Relaxed structures from a DFT study of Zn on Al's site at the As core of the 90° Shockley partial in AlAs (F-43m)

They can include metastable forms and reference structures, such as a clean host or a free molecule. Learned potentials proposed many of the starting structures, and made any amorphous part.

The defect in the dipole's cell (Al287As288Zn, charge -3), relaxed in r2SCAN:
576
Lattice="19.6482 -19.728 0.0167 22.0094 19.728 -0.0284 0 0 16.0645" pbc="T T T"
Al 17.996 -12.743 0.008
As 10.983 -10.276 0.01
As 17.976 -10.275 0.006
Al 20.299 -9.454 0.006
As 20.34 -6.992 0.009
As 27.228 -7.001 0.007
Al 22.661 -6.16 0.006
Al 29.538 -6.204 0.022
Al 8.611 -6.127 0.01
As 29.586 -3.76 0.024
As 8.519 -3.669 0.013
As 22.783 -3.703 0.011
Al 3.815 -2.864 0.001
Al 18.212 -2.876 0.004
Al 25.106 -2.86 -0.002
As 18.576 -0.433 -0.001
As 25.425 -0.414 0.005
Al 1.109 0.414 0.004
Al 7.931 0.404 0.035
As 28.195 2.83 0.005
As 35.469 2.824 0.009
As 21.196 2.87 0.002
Al 23.532 3.703 0.001
Al 37.781 3.691 -0.012
Al 16.689 3.752 0.001
As 30.643 6.08 0.017
As 16.757 6.193 0.005
As 23.638 6.166 0
Al 19.053 7.001 -0.001
Al 25.971 6.983 0.004
Al 32.976 6.951 -0.013
As 19.069 9.451 -0.002
As 26.001 9.45 -0.005
Al 14.459 10.225 0.016
Al 21.369 10.281 -0.011
Al 28.331 10.272 0.001
As 14.433 12.663 0.047
As 21.326 12.738 -0.021
As 28.301 12.741 -0.014
Al 16.722 13.495 -0.012
Al 23.631 13.566 -0.021
Al 18.883 16.831 -0.022
As 3.45 -0.416 0.064
Al 30.606 3.57 0.058
Al 31.899 -3.031 0.177
Al 13.975 0.613 0.254
As 32.413 -0.635 0.623
Al 11.65 0.606 1.361
As 34.665 -0.588 1.761
Al 12.192 -6.065 1.949
As 12.258 -3.579 1.858
As 10.966 2.933 1.921
As 16.973 -16.853 2.014
Al 19.274 -16.024 2.016
As 19.172 -13.561 2.013
As 26.064 -13.525 1.991
Al 14.467 -12.772 2.016
Al 21.48 -12.739 2.013
As 14.472 -10.282 2.009
As 21.452 -10.278 2.012
As 28.337 -10.276 1.998
Al 16.808 -9.454 2.015
Al 30.654 -9.518 2.009
Al 9.828 -9.407 2.024
Al 23.758 -9.445 2.013
As 30.645 -7.093 2.013
As 16.854 -6.982 2.021
As 23.79 -6.991 2.014
As 9.841 -6.909 2.016
Al 19.193 -6.165 2.018
Al 26.102 -6.175 2.011
As 5.035 -3.671 2.019
As 19.324 -3.703 2.028
As 26.191 -3.719 2.009
Al 35.134 -2.986 1.984
Al 21.665 -2.865 2.017
Al 28.504 -2.917 2.018
Al 14.702 -2.821 1.988
As 28.767 -0.459 1.953
As 21.969 -0.412 2.025
Al 17.544 0.401 2.039
Al 24.307 0.432 1.995
Al 39.355 0.414 1.999
As 4.224 2.869 1.996
As 17.768 2.861 2.01
As 24.677 2.881 2.016
Al 34.199 3.578 2.018
Al 20.072 3.699 2.014
Al 27.055 3.678 2.012
Al 6.485 3.755 1.962
Al 13.233 3.795 1.972
As 34.136 6.087 1.987
As 13.295 6.23 2.004
As 20.18 6.159 2.009
As 27.135 6.153 2.015
Al 29.49 6.943 2.029
Al 8.713 7.015 1.958
Al 15.606 6.985 2.011
Al 22.492 6.995 2.008
As 15.615 9.425 2.018
As 29.516 9.439 2.008
As 22.524 9.458 2.001
Al 17.91 10.254 2.008
Al 24.842 10.288 2.002
As 17.873 12.701 2.003
As 24.813 12.753 1.992
Al 20.161 13.546 1.99
Al 27.133 13.592 1.995
As 20.052 15.995 1.977
Al 22.33 16.846 1.975
As 22.03 19.3 1.98
Al 32.939 -6.303 2.098
Al 7.358 -2.792 2.055
As 15.267 -0.425 2.067
Al 4.647 0.423 2.051
As 31.755 2.758 2.112
As 32.894 -3.882 2.21
As 7.029 -0.342 2.176
Al 31.042 0.372 2.373
As 11.793 -0.389 3.677
Zn 35.778 0.457 3.839
Al 11.202 -2.762 3.928
As 38.14 -0.434 3.906
Al 27.702 0.402 3.939
As 20.44 -16.856 4.021
Al 22.736 -16.027 4.026
As 15.681 -13.561 4.016
As 22.628 -13.569 4.021
Al 17.999 -12.741 4.019
Al 24.925 -12.741 4.016
As 10.988 -10.274 4.027
As 17.982 -10.276 4.019
As 24.885 -10.29 4.018
Al 20.302 -9.455 4.02
Al 27.19 -9.489 4.011
Al 13.314 -9.407 4.01
As 27.187 -7.054 4.019
As 20.346 -6.995 4.022
As 13.337 -6.913 3.992
Al 29.505 -6.332 4.02
Al 22.663 -6.16 4.021
Al 15.697 -6.127 4.028
Al 8.685 -6.009 4.028
As 29.487 -3.919 4.008
As 36.286 -3.757 4.009
As 15.799 -3.659 4.041
As 22.786 -3.703 4.023
As 8.715 -3.491 4.035
Al 3.796 -2.875 4.02
Al 18.184 -2.858 4.034
Al 25.109 -2.875 4.016
As 3.458 -0.422 4.017
As 25.385 -0.419 4.012
Al 1.135 0.415 4.001
Al 14.09 0.389 4.042
As 28.206 2.837 4.041
As 14.322 2.862 3.967
As 21.201 2.874 4.026
As 35.442 2.875 3.988
As 7.562 3.014 3.997
Al 16.624 3.679 4.009
Al 23.534 3.712 4.021
Al 37.757 3.693 3.976
Al 9.863 3.786 3.951
As 16.725 6.136 4.015
As 9.857 6.231 3.961
As 23.647 6.178 4.018
Al 12.156 7.017 4.009
Al 19.028 6.967 4.016
Al 25.98 7.002 4.017
Al 32.989 6.955 4.006
As 19.058 9.422 4.011
As 12.152 9.45 4.016
As 26.023 9.476 4.009
Al 14.469 10.206 4.033
Al 21.359 10.266 4.01
Al 28.357 10.317 4.008
As 21.321 12.722 4
As 28.362 12.807 3.998
Al 16.723 13.525 4.009
Al 23.623 13.556 3.999
As 23.506 16.012 3.987
Al 18.889 16.87 3.966
As 18.556 -0.415 4.098
Al 20.892 0.421 4.059
Al 30.632 3.6 4.117
As 30.647 6.098 4.06
As 14.458 12.633 4.061
Al 31.712 -3.051 4.209
Al 8.046 0.615 4.271
As 31.193 -0.631 4.714
Al 10.366 0.604 5.383
As 28.912 -0.613 5.809
As 34.862 -0.476 5.84
Al 39.296 0.398 5.904
As 10.977 2.938 5.939
As 16.948 -16.863 6.008
Al 19.259 -16.037 6.024
As 19.163 -13.57 6.029
As 26.061 -13.523 6.039
Al 14.507 -12.73 6.022
Al 21.473 -12.748 6.03
As 14.492 -10.252 6.016
As 21.445 -10.286 6.03
As 28.339 -10.275 6.021
Al 23.751 -9.455 6.025
Al 30.65 -9.498 6.043
Al 9.83 -9.405 6.034
Al 16.825 -9.443 6.026
As 16.871 -6.979 6.023
As 23.78 -7.001 6.031
As 9.841 -6.909 6.034
Al 19.207 -6.162 6.03
Al 26.093 -6.204 6.031
Al 12.19 -6.064 6.021
As 26.166 -3.755 6.032
As 5.012 -3.703 6.02
As 19.344 -3.705 6.03
As 12.249 -3.574 6.023
Al 28.484 -3.031 6.013
Al 21.686 -2.866 6.037
Al 35.129 -2.912 6.001
Al 7.322 -2.81 6.028
As 22.031 -0.418 6.047
Al 24.355 0.436 6.038
As 4.214 2.875 6.025
As 17.742 2.861 6.028
As 24.677 2.887 6.032
Al 13.265 3.728 5.984
Al 20.059 3.691 6.029
Al 27.039 3.696 6.027
Al 34.283 3.693 6.006
Al 6.485 3.756 6.031
As 13.289 6.179 6.005
As 20.172 6.154 6.027
As 27.133 6.166 6.028
As 34.191 6.168 6.018
Al 8.714 7.01 5.982
Al 15.597 6.961 6.024
Al 22.487 6.987 6.025
Al 29.479 6.981 6.042
As 15.617 9.4 6.033
As 22.52 9.449 6.02
As 29.51 9.465 6.022
Al 17.91 10.241 6.016
Al 24.838 10.275 6.018
As 17.879 12.688 6.004
As 24.803 12.737 6.007
Al 20.16 13.554 6.004
Al 27.122 13.569 6.003
As 20.045 16.009 5.98
Al 22.326 16.856 5.991
As 22.018 19.313 5.975
As 30.643 -7.065 6.051
Al 32.951 -6.302 6.075
As 32.922 -3.875 6.129
Al 14.663 -2.797 6.069
As 6.754 -0.41 6.104
Al 4.48 0.413 6.065
Al 17.371 0.414 6.092
As 31.952 2.819 6.124
As 14.985 -0.35 6.194
Al 32.653 0.419 6.36
As 10.223 -0.405 7.683
Al 35.938 0.361 7.83
Al 10.837 -2.786 7.937
As 20.426 -16.856 8.038
Al 22.722 -16.026 8.043
As 15.675 -13.57 8.034
As 22.63 -13.562 8.04
Al 17.997 -12.744 8.038
Al 24.918 -12.698 8.033
As 10.989 -10.262 8.049
As 17.979 -10.275 8.039
As 24.898 -10.249 8.035
Al 20.302 -9.452 8.04
Al 13.325 -9.431 8.029
Al 27.21 -9.446 8.029
As 13.369 -6.954 8.008
As 20.347 -6.988 8.043
As 27.233 -6.996 8.041
Al 15.721 -6.15 8.035
Al 22.67 -6.156 8.044
Al 8.612 -6.127 8.046
As 36.284 -3.8 7.988
As 8.519 -3.669 8.048
As 15.856 -3.693 8.033
As 22.807 -3.694 8.046
Al 3.812 -2.864 8.038
Al 18.219 -2.871 8.044
Al 25.141 -2.861 8.047
As 18.59 -0.429 8.041
As 25.569 -0.416 7.979
As 38.27 -0.435 7.961
Al 1.098 0.412 8.045
Al 20.917 0.417 8.045
Al 27.967 0.409 7.975
As 35.463 2.817 8.011
As 7.626 2.88 8.012
As 21.199 2.872 8.039
As 28.248 2.859 8.008
As 14.401 3.014 8.02
Al 23.535 3.705 8.044
Al 37.781 3.683 8.002
Al 9.88 3.77 7.954
Al 16.687 3.755 8.037
As 30.651 6.123 8.043
As 9.851 6.213 7.986
As 16.755 6.195 8.039
As 23.639 6.167 8.037
Al 12.157 6.99 8.014
Al 19.051 7.005 8.034
Al 25.974 6.979 8.042
Al 32.99 6.971 8.026
As 12.151 9.427 8.028
As 26.003 9.448 8.03
As 19.066 9.455 8.032
Al 14.465 10.197 8.038
Al 21.368 10.284 8.026
Al 28.331 10.274 8.036
As 21.324 12.741 8.017
As 28.301 12.742 8.02
Al 16.725 13.489 8.007
Al 23.629 13.568 8.015
As 23.514 16.025 8.003
Al 18.882 16.833 7.988
Al 29.547 -6.205 8.058
As 29.608 -3.748 8.055
As 3.442 -0.417 8.105
Al 7.932 0.404 8.071
Al 30.65 3.633 8.08
As 14.448 12.626 8.056
Al 31.937 -3.027 8.186
Al 13.972 0.615 8.29
As 32.474 -0.623 8.579
Al 11.648 0.608 9.396
As 34.778 -0.624 9.735
As 12.259 -3.578 9.891
As 16.963 -16.855 10.039
Al 19.271 -16.026 10.047
As 19.168 -13.563 10.046
As 26.063 -13.521 10.025
Al 14.471 -12.777 10.045
Al 21.478 -12.738 10.047
As 14.476 -10.286 10.042
As 21.455 -10.276 10.046
As 28.334 -10.27 10.035
Al 16.811 -9.455 10.049
Al 30.645 -9.502 10.049
Al 23.763 -9.439 10.048
As 23.803 -6.983 10.049
Al 12.193 -6.064 9.984
Al 35.144 -3.048 10.009
Al 14.703 -2.819 10.021
As 22.056 -0.411 10.045
As 28.86 -0.445 10.05
Al 24.435 0.413 10.027
Al 39.298 0.413 10.005
As 4.224 2.871 10.03
As 10.965 2.934 9.955
As 17.768 2.866 10.044
As 24.705 2.871 10.039
Al 34.181 3.56 10.024
Al 20.073 3.703 10.049
Al 6.485 3.758 9.996
Al 13.232 3.796 10.006
As 27.148 6.137 10.042
As 34.147 6.074 10.022
As 13.295 6.231 10.039
As 20.179 6.163 10.042
Al 8.711 7.02 9.993
Al 15.605 6.987 10.047
Al 22.492 6.996 10.044
As 29.517 9.441 10.043
As 22.523 9.459 10.036
Al 17.906 10.259 10.041
Al 24.842 10.287 10.036
As 17.864 12.708 10.035
As 24.811 12.752 10.026
Al 20.151 13.554 10.024
Al 27.132 13.591 10.03
As 20.032 16.007 10.008
Al 22.316 16.849 10.008
As 21.985 19.303 10.014
Al 9.83 -9.405 10.063
As 30.634 -7.072 10.064
As 16.861 -6.982 10.055
As 9.842 -6.908 10.052
Al 32.951 -6.351 10.096
Al 19.201 -6.162 10.053
Al 26.117 -6.159 10.051
As 5.033 -3.671 10.054
As 19.344 -3.698 10.06
As 26.231 -3.703 10.055
Al 21.692 -2.859 10.055
Al 28.555 -2.897 10.079
Al 7.356 -2.791 10.089
As 15.268 -0.424 10.099
Al 4.643 0.423 10.087
Al 17.544 0.405 10.072
As 31.754 2.798 10.115
Al 27.083 3.655 10.057
Al 29.496 6.947 10.07
As 15.613 9.426 10.056
As 32.92 -3.955 10.179
As 7.026 -0.342 10.211
Al 31.155 0.387 10.336
As 11.793 -0.39 11.709
Al 35.627 0.336 11.911
As 15.663 -13.592 12.05
Al 24.929 -12.728 12.049
Al 27.202 -9.455 12.047
Al 13.314 -9.413 12.043
As 13.338 -6.917 12.024
Al 11.201 -2.762 11.96
As 3.442 -0.421 12.047
As 38.093 -0.421 11.956
Al 1.113 0.417 12.03
As 35.415 2.811 12.02
As 14.322 2.863 11.999
As 7.563 3.016 12.029
Al 16.622 3.684 12.042
Al 23.55 3.7 12.049
Al 37.752 3.658 12.012
Al 9.863 3.789 11.984
As 9.857 6.234 11.994
As 23.653 6.169 12.044
Al 32.991 6.938 12.042
Al 12.155 7.023 12.041
Al 19.027 6.972 12.048
Al 25.987 6.991 12.045
As 19.054 9.428 12.044
As 12.15 9.456 12.049
As 26.025 9.469 12.038
Al 21.355 10.27 12.042
Al 28.358 10.312 12.044
As 21.314 12.729 12.032
As 28.362 12.803 12.032
Al 16.712 13.517 12.049
Al 23.618 13.559 12.03
As 23.497 16.016 12.018
Al 18.864 16.865 12.006
As 20.438 -16.853 12.053
Al 22.736 -16.022 12.058
As 22.632 -13.562 12.054
Al 17.988 -12.757 12.053
As 10.992 -10.286 12.061
As 17.977 -10.288 12.052
As 24.898 -10.273 12.052
Al 20.3 -9.459 12.053
As 20.352 -6.996 12.054
As 27.217 -7.011 12.058
Al 22.673 -6.154 12.057
Al 29.525 -6.219 12.071
Al 15.698 -6.129 12.059
Al 8.684 -6.01 12.061
As 29.56 -3.79 12.096
As 36.268 -3.763 12.063
As 15.803 -3.66 12.07
As 22.814 -3.698 12.058
As 8.715 -3.492 12.067
Al 3.789 -2.873 12.051
Al 18.189 -2.857 12.06
Al 25.146 -2.858 12.074
As 32.263 -0.627 12.145
As 18.575 -0.415 12.117
As 25.499 -0.415 12.062
Al 14.089 0.39 12.073
Al 20.92 0.416 12.066
As 28.223 2.827 12.085
As 21.212 2.871 12.05
As 16.723 6.142 12.052
As 30.652 6.09 12.094
Al 14.467 10.214 12.072
As 14.445 12.64 12.1
Al 31.844 -2.969 12.156
Al 27.883 0.352 12.176
Al 30.628 3.588 12.153
Al 8.049 0.617 12.302
Al 10.367 0.606 13.414
As 14.484 -10.272 14.047
As 5.011 -3.703 14.048
Al 39.274 0.401 13.973
As 10.979 2.939 13.97
Al 13.266 3.729 14.015
As 34.18 6.116 14.049
As 13.29 6.18 14.034
Al 8.716 7.018 14.013
As 22.52 9.446 14.046
Al 24.839 10.273 14.045
As 17.873 12.691 14.045
As 24.802 12.736 14.035
Al 20.152 13.559 14.037
Al 27.121 13.568 14.034
As 20.033 16.017 14.018
Al 22.318 16.857 14.024
As 22 19.315 14.007
As 16.944 -16.863 14.053
Al 19.259 -16.037 14.058
As 19.161 -13.57 14.062
As 26.064 -13.519 14.07
Al 14.492 -12.754 14.059
Al 21.473 -12.744 14.062
As 21.45 -10.281 14.063
As 28.342 -10.266 14.052
Al 16.818 -9.454 14.057
Al 30.65 -9.478 14.071
Al 9.829 -9.411 14.064
Al 23.758 -9.441 14.057
As 16.867 -6.988 14.053
As 23.797 -6.986 14.065
As 30.645 -7.045 14.08
As 9.841 -6.913 14.064
Al 32.947 -6.265 14.119
Al 19.203 -6.167 14.059
Al 26.111 -6.159 14.067
Al 12.189 -6.067 14.051
As 19.34 -3.709 14.056
As 26.229 -3.713 14.08
As 12.249 -3.577 14.053
Al 21.682 -2.869 14.059
Al 35.13 -2.907 14.071
Al 7.322 -2.809 14.057
Al 14.663 -2.798 14.096
Al 28.528 -2.809 14.088
As 29.11 -0.458 14.107
As 34.885 -0.458 14.057
As 6.754 -0.409 14.131
As 22.027 -0.422 14.063
Al 4.48 0.414 14.089
Al 17.376 0.412 14.109
Al 24.356 0.421 14.05
As 4.216 2.877 14.055
As 17.744 2.86 14.055
As 24.683 2.878 14.062
Al 34.237 3.624 14.072
Al 20.063 3.688 14.053
Al 27.049 3.691 14.069
Al 6.486 3.76 14.062
As 20.174 6.152 14.054
As 27.132 6.164 14.061
Al 15.595 6.971 14.061
Al 22.49 6.983 14.051
Al 29.482 6.964 14.081
As 15.611 9.414 14.076
As 29.512 9.453 14.057
Al 17.908 10.245 14.052
As 32.91 -3.842 14.171
As 14.988 -0.351 14.22
As 31.904 2.753 14.162
Al 32.47 0.306 14.321
As 10.224 -0.405 15.712
Al 27.792 0.364 15.936
As 13.365 -6.961 16.037
As 36.283 -3.798 16.049
Al 10.838 -2.786 15.967
As 38.295 -0.436 16.045
Al 35.975 0.374 16.014
As 7.627 2.88 16.042
As 14.403 3.012 16.05
Al 9.881 3.771 15.984
As 9.853 6.214 16.015
Al 12.16 6.991 16.042
As 12.154 9.428 16.048
As 23.518 16.024 16.029
As 20.428 -16.856 16.069
Al 22.723 -16.026 16.074
As 15.675 -13.566 16.072
As 22.63 -13.562 16.07
Al 24.918 -12.698 16.064
As 24.897 -10.25 16.067
Al 13.318 -9.44 16.058
Al 27.208 -9.448 16.06
Al 15.715 -6.155 16.063
As 15.85 -3.697 16.062
Al 20.898 0.417 16.056
